Computed values

A sheet of WReMoS6 was studied in GGA-PBEsol (remark: doubtful: the cell and its end members may not have kept one structure), where its E_mix (reference: WMo2S6 and WRe2S6 sheets of the same type) equals 3.436 meV/atom.